DFT results

We ran r²SCAN on interstitial F near the interface of amorphous Al2O3 on amorphous InGaZnO4 (6.3 Å into the amorphous InGaZnO4 from interface 2, bonded to 2 In at charge +1, bonded to 2 In + 1 Zn at charge -1, Fermi level at the VBM of amorphous InGaZnO4, against F2 molecules) (remark: one site in one model; not checked against measurements) and found that its ΔHf (q = +1) is -2.12 eV and its ΔHf (q = 0) is -1.31 eV.

We ran r²SCAN-D4//ωB97X-D3(BJ) on the gas-phase ligand exchange Ni(CH2CHCH2)Cp + SiF4 → NiCpF + SiF3CH2CHCH2 (remark: not checked against measurements; spin-contaminated) and found that its enthalpy of the singlet transition state for step 1 of 2 relative to the separated reactants at 298 K is 127.7 kJ mol⁻¹.

When an In atom (bonded to 5 O; 3.88 Å from the defect) at an O vacancy holding two H (charge 0; as two H on metals; the missing O was bonded to 3 Ga; nearest metals Ga at 2.0 Å, Ga at 2.1 Å, Ga at 2.5 Å, Ga at 3.4 Å and In at 3.5 Å) in amorphous In-Ga mixed oxide with a molar In-to-Ga ratio of 1:5 is calculated with r²SCAN (remark: such values missed their lab check, which had only other elements; a learned potential made the glass), the ¹¹⁵In quadrupolar coupling constant C_Q is -299 MHz and the quadrupolar asymmetry parameter ηQ is 0.71.

When the reaction In(NH2)3* → In vacancy + In(NH2)3(g) at a top In atom (originally bonded to 3 O and 3 F) on F-covered bixbyite In2O3(111) with 3.4 F atoms per nm² (1.78 nm² cell) is calculated with rev-vdW-DF2//r²SCAN+rVV10 (remark: not checked against measurements), the desorption energy of the etching product is 4.98 eV.

We ran HSE06 on an O vacancy complexed with NH near the o-Hf0.5Zr0.5O2(100)/a-Al2O3 heterointerface (0.0 Å into the amorphous Al2O3 from interface 1) (remark: one site in one model; a lower structure may be missing; not checked against measurements) and found that its binding energy (positive if bound) relative to a free NH radical (Fermi level at mid-gap of orthorhombic Hf0.5Zr0.5O2) is 3.36 eV.

When an O atom (bonded to 3 Ga; 3.55 Å from the defect) at interstitial H (charge -1; as a hydroxyl; nearest metals Ga at 2.5 Å, Ga at 2.5 Å, Ga at 2.7 Å, Ga at 3.2 Å and Ga at 3.2 Å) in a-Ga2O3 is calculated with r²SCAN (remark: such values missed their lab check; a learned potential made the glass; metals trap two of the electrons), the oxygen-17 quadrupolar coupling C_Q is 5.46 MHz and the quadrupolar asymmetry parameter ηQ is 0.25.

We ran PBEsol on the band of the rock of CH3 bonded to N (mixed with the antisymmetric N-C stretch of CH3 bonded to N; the 3rd highest in wavenumber of 3 such; 6 modes per cell) at the reacting site after the step O-H* + Hf(NMe2)4 → O-Hf(NMe2)3* + HNMe2 on Ge(100)-2×1 saturated with one OH and one H per dimer (OH groups aligned on one side of the row) (1.3 nm² cell) (remark: not checked against measurements; another conformer than in r2SCAN+rVV10; the product may have lower forms; rough, from few k-points) and found that its in-plane infrared intensity Ix + Iy per cell is 15 km/mol.

We ran rev-vdW-DF2 on r²SCAN+rVV10 geometries on one NO molecule in amorphous SiO2 with one OH group to six Si (modelled as Si36O75H6) (remark: not checked against measurements; the glass is a bond-switching model; the search can miss sites where the gas takes an electron or reacts) and found that its solution energy E_sol at the lowest-energy site (gas-phase reference, negative = bound, median over 5 simulation cells) is -0.31 eV.

When SiHI2 adsorbed on Si-terminated C54-TiSi2(111) precovered with 3.9 (Cp) per nm² (1.82 nm² cell) is calculated with RPBE//rev-vdW-DF2 (remark: the same calculation in rev-vdW-DF2 missed its lab check on clean surfaces; the layer rearranges into a higher form than its reference, and a lower one may exist; an adsorbed state may be short-lived; the layer has a lower arrangement that the search missed; the clean surface's cell may differ in width), the coverage-induced change in adsorption energy from the clean surface (positive if weaker) is 1.73 eV.

We ran RPBE-D3//r²SCAN+rVV10 on GaEt3 adsorbed on bare AlN(10-10) (coverage 1.08 per nm², reacted: split into GaC4H10 (on Al and N) and C2H5 (on Al), 1 Ga-C bond opened) (remark: not checked against measurements; other products may be lower) and found that its reaction energy for chemisorption from the gas, with reaction at the surface (negative = exothermic) is -2.76 eV.

When an In atom (bonded to 6 O; 3.28 Å from the defect) at an O vacancy with one H 3.5 Å away (charge -1; as H on metal; the missing O was bonded to 2 In and 1 Ga; the metals nearest to the vacant site are In at 1.7 Å, In at 1.8 Å, In at 2.1 Å, In at 3.0 Å and In at 3.6 Å) in amorphous InGaZnO_x (In/Ga/Zn molar ratio 4/1/1) is calculated with HSE06 on r²SCAN geometries (remark: such values missed their lab check, which had only other elements; a learned potential made the glass; it may ionize in a larger cell; metals trap two of the electrons, and in HSE06 such forms are almost never as stable as charge +1; the sign means little, as η is near 1), the ¹¹⁵In quadrupolar coupling constant C_Q is 226 MHz.

When an O atom (of a hydroxyl; neighbours Zn at 2.01 Å (which has 4 O), Zn at 2.09 Å (4 O), Zn at 2.18 Å (4 O); H at 0.969 Å; 0.97 Å from the defect) at interstitial H (charge +1; as a hydroxyl; nearest metals Zn at 2.6 Å, Zn at 2.7 Å, Zn at 2.8 Å, Zn at 3.0 Å and Zn at 3.0 Å) in amorphous Ga-Zn oxide (Ga:Zn = 1:5) is calculated with r²SCAN with a full core hole (remark: such values missed their lab check; a learned potential made the glass; includes a lasting rearrangement of the glass), the O K-edge onset energy relative to that of the same atom in the defect-free cell is 1.89 eV and the O K-edge absorption centroid shift relative to the same atom without the defect is 0.73 eV.

When the reaction Si-O + HBr → Si-Br + H-O of one molecule with one Si-O bond in bond-switching model of amorphous SiO2 at normal density (at one 1.6 Å bond picked as typical, with the attacked Si bonded to 4 O, and the leaving O to 2 Si at an angle of 155° to the bond, in the product) is calculated with r²SCAN+rVV10 (remark: the glass is a bond-switching model; the attacked bond doesn't fully break), the Bader charge on the attacked Si atom is 3.19 e, the leaving O Bader charge is -1.52 e, the Bader charge on the Br atom of the molecule is -0.69 e and the AIM charge on the hydrogen atom being transferred is 0.68 e.

We ran RPBE-D3//r²SCAN+rVV10 on octafluorocyclobutane adsorbed on Si(111), with one CH3 on each top Si atom (coverage 0.87 per nm², intact) (remark: not checked against measurements) and found that its adsorption energy (negative if bound) is -0.19 eV.

When the first activated complex formed as HF breaks the Si–N bond of Si(OH)3–NH2 (a cluster mimicking silicon nitride) in aqueous medium (4 further explicit waters, etchant at 1 mol/L, associative path; at this point: Si-F forms) is calculated with ωB97M-V/SMD//B3LYP-D4, the WBI(Si–N_leaving) is 0.49, the IAO atomic charge at the Si centre is 1.90 e, the partial charge on the leaving nitrogen from intrinsic atomic orbital analysis is -0.78 e and the Wiberg bond index (WBI) for the incipient Si–F bond is 0.16.

We ran optB88-vdW//rev-vdW-DF2 on the reaction MoO2Br2* → MoO2Br* + Br* on Mo(321) precovered with 16.2 B per nm² (1.11 nm² cell) (remark: the same calculation in rev-vdW-DF2 missed its lab check on clean surfaces' barriers; it may split as it lands; the search may have missed a lower arrangement of the layer) and found that its energy barrier for the surface reaction from the adsorbed initial state is 0.38 eV.

We ran r²SCAN with HSE06 band edges on a Rh dopant on a Zr site (Rh(Zr)) in ordered Hf0.5Zr0.5O2 (space group P2_1) (an ordered alloy, in the growth that favours it most, with chemical potentials relative to the elements of -0.32 eV for Rh and -8.68 eV for Zr) (remark: not converged with the cell's size; not checked against measurements) and found that its E_form at the VBM (q = +3) is -0.59 eV.

When wurtzite Ga0.67Sc0.33N(0001) sandwiched between short-circuited Hf(0001) electrodes (8 cation planes thick, ordered alloy with zigzag chains of the rarer cation, hcp Hf strained to fit the film, single domain) is calculated with LDA on r²SCAN+rVV10 geometries (remark: not checked against measurements; an interface reacted; rough, as the potential in the film isn't linear), the electric field across the film thickness (negative when opposing the polarisation) is 2.0 MV/cm.

When a Zn dopant on an Ir site (Zn(Ir)) in AlIr (space group Pm-3m) is calculated with optB86b-vdW on r²SCAN geometries (remark: not checked against measurements), the defect formation energy of dissolved Zn, chemical potentials fixed by bulk Zn and bulk Ir is 1.91 eV.

We ran r²SCAN+rVV10 on the reaction InCl(g) → InCl* (adsorption of a growth species) on β phase of the c(4×4) reconstruction of clean AlAs(001) (1.28 nm² cell) (remark: a bond of the slab itself opens) and found that its shortest bond from the adsorbed In to the surface's As is 2.75 Å, its Hirshfeld charge of the adsorbed In atom is 0.28 e and its Hirshfeld charge of the adsorbed Cl atom is -0.28 e.

When the ligand transfer F* + SiBr4 → Br* + SiFBr3, which hands Br to a top Al atom (originally bonded to 3 O and 3 F) on fluorinated α-Al2O3(0001), θ(F) = 15.3 nm⁻² (1.37 nm² cell) is calculated with r²SCAN+rVV10 (remark: a surface atom is also pulled from its site; the product has a lower form), the Br-Al distance of the newly formed bond in the product is 2.20 Å.

When NH3-assisted hydrolysis of the Ge–Ge bond in the germanium cluster model GeH2(OH)-GeH3 in aqueous solution (3 further explicit waters, etchant at 1 mol/L, an alternative to the lowest path found, direct path with no adduct) is calculated with ωB97M-V/C-PCM//B3LYP-D4 (remark: this method missed its lab check; ωB97M-V's barriers for Ge and SiGe are far above those from measured etch rates), the activation free energy at 25 °C (largest rise from the reactants or any earlier minimum) is 114.6 kJ mol⁻¹.

When the gas-phase dissociative ionization e⁻ + TiCl3(dmae) → TiCl3⁺ + dmae + 2 e⁻ (dmae: 2-dimethylaminoethoxo) is calculated with ωB97M-V//ωB97X-D3(BJ) (remark: not checked against measurements), the 0 K thermochemical threshold energy is 13.41 eV.

When the reaction 76/5 Ti5Si3(s) + Ti(CH3)2Cp2(g) → 57/5 Ti5Si4(s) + 8 TiH2(s) + 12 TiC(s) is calculated with r²SCAN+rVV10//rev-vdW-DF2 (remark: this method missed its lab check, putting depositions too far uphill), the electronic reaction energy ΔEr is -23.09 eV, the Gibbs free energy change at 200 °C for gaseous reactants and products each at 1 bar is -21.93 eV, the Gibbs free energy change at 300 °C for gaseous reactants and products each at 1 bar is -21.42 eV and the Gibbs free energy change at 400 °C for gaseous reactants and products each at 1 bar is -20.89 eV.